Calculated properties

| compound | case | method | remark | thickness-extensional coupling factor squared, k_t² [%] |
|---|---|---|---|---|
| wurtzite GaN co-doped with Be (16.7% of cation sites) and Hf (16.7% of cation sites) | fully relaxed, single Ga32Be8Hf8N48 SQS | hybrid DFT (HSE06) | not checked against measurements | 9.2 |
| wurtzite ZnO with Be on 8.33% of the cation sites | (0001) film at +3% biaxial strain, one quasi-random Zn44Be4O48 cell | DFT (PBEsol) | not checked against measurements | 14.1 |